DFT results

crystal & space group & system & functional & remark & result & observed \\
\hline
KMo2O4 & Fd-3m & - & MACE-MPA-0 (machine-learned potential) & not the ground state & lowest ω_opt(Γ) (< 0 if imaginary) -132.4 cm^-1 & - \\
cobalt monosilicide (CoSi) & Pmmn, no. 59 & - & DFT-r2SCAN & - & atomic volume 10.9 A^3/atom & - \\
MgCoNi₂C & P4/mmm, no. 123 & - & DFT-r2SCAN & - & D(EF) 0.615 states/eV per atom & - \\
LiZn & Fd-3m, no. 227 & - & DFT (LDA) & - & density of electronic states g(E) within roughly 0.2 eV on either side of the Fermi level 0.295 states/eV per atom; average Fermi velocity 10.27 10⁵ m/s; Voigt–Reuss–Hill shear modulus 33.73 GPa; modulus of elasticity (Hill average) 84.23 GPa; elastic tensor component C11 75.53 GPa; elastic tensor component C12 46.00 GPa & - \\
antimony selenide (Sb₂Se₃) & - & isolated sheet & DFT-PBE & - & CBM depth below vacuum 4.95 eV & - \\
In6Se7 & P21/m & - & DFT-r2SCAN & - & shortest Se–neighbor distance in the first coordination shell 2.654 Å; distance from Se to its farthest first-shell neighbor 3.155 Å & - \\
YGaO₃ & C2/m, no. 12 & - & DFT-r2SCAN & - & effective mass of electrons 0.41 m_0 & - \\
HfZr₂NbO₈ & P-4m2, no. 115 & -1% biaxial strain in the (110) plane & DFT-PBEsol & - & a 3.556 Å; c-axis length 10.12 Å; ρ_calc 7.552 g/cm^3; mean nearest-neighbour distance 2.063 Å; shortest Zr–neighbor distance in the first coordination shell 2.072 Å; distance from Zr to its farthest first-shell neighbor 2.074 Å & - \\
Pt₆GeSb & I4mm, no. 107 & - & DFT-r2SCAN & - & density of electronic states g(E) within roughly 0.2 eV on either side of the Fermi level 0.665 states/eV per atom & - \\
Ta₃VS₁₀ & Amm2, no. 38 & - & DFT-PBEsol & - & calculated minimum direct band gap 0.331 eV & - \\
Al3As2Sb & I-4m2 & +1.5% uniaxial strain along [001] & HSE06@PBE & - & calculated E_gap 1.76 eV & - \\
Ge₃C & P-3m1, no. 164 & - & AM05 & doubtful & density of electronic states g(E) within roughly 0.2 eV on either side of the Fermi level 0.105 states/eV per atom & - \\
nickel monoaluminide (NiAl) & P-6m2, no. 187 & - & DFT-PBEsol & - & lowest ω_opt(Γ) (< 0 if imaginary) 224.1 cm^-1 & - \\
CuPt-ordered In₀.₅Ga₀.₅P & - & at 4.5 GPa & WC & - & calculated E_gap 0.93 eV & In0.5Ga0.5P (CuPt-ordered, R3m) at ambient pressure: band gap = 1.85 eV (298 K, ordered alloy, smallest gap observed) \\
L12 Pd₃Au & - & -2% biaxial strain in the (110) plane & DFT-PBEsol & doubtful & average Fermi velocity 2.630 10⁵ m/s & - \\
Bi₂Sb₄Se₆Te₃ & - & isolated sheet, -2.4% biaxial strain in its plane & PBE+D3(BJ) & - & CBM depth below vacuum 4.50 eV & - \\
Sn₂GeSiO₈ & P3, no. 143 & - & HSE06@PBE & - & calculated minimum direct band gap 4.585 eV & - \\
Ba₂SrSi₆N₂O₁₂ & P3, no. 143 & - & DFT-r2SCAN & - & atomic volume 13.4 A^3/atom & - \\
Ge₂MoCrTe₆ & - & isolated sheet, +1% biaxial strain in its plane & DFT-PBE & - & largest atomic spin magnetic moment 3.173 μ_B; elastic strain energy 1.610 meV per atom; average in-plane stress (tensile positive) 0.640 N/m & - \\
NaBiZr2O6 & Amm2 & - & GW (G0W0@PBEsol) & - & calculated E_gap 4.66 eV & - \\
AgLiTaNbO₆ & R3, no. 146 & on the lattice of NaLiTaNbO6 & HSE06@PBE & - & calculated E_gap 3.99 eV & - \\
rock-salt MgS & Fm-3m & +1.5% biaxial strain in the (001) plane & DFT-PBE & - & lowest ω_opt(Γ) (< 0 if imaginary) 190.6 cm^-1; average high-frequency dielectric constant 5.379; orientationally averaged refractive index in the long-wavelength limit 2.319; optical birefringence (extraordinary minus ordinary) -0.013 & unstrained MgS (B1, Fm-3m): refractive index = 2.271 (at 589 nm); unstrained MgS (rock-salt, Fm-3m): electronic permittivity = 5.11 \\
Y₂Sc₃In₂N₇ & R3m, no. 160 & - & DFT-PBEsol & - & orientationally averaged effective hole mass (harmonic average) 0.423 m_0 & - \\
GaAl₂As₃ & P3m1, no. 156 & +1.6% uniaxial strain along [1-100] & DFT (LDA) & - & orientationally averaged effective hole mass (harmonic average) 0.175 m_0; elastic strain energy 1.985 meV per atom; uniaxial stress (+ tensile, − compressive) 1.791 GPa & - \\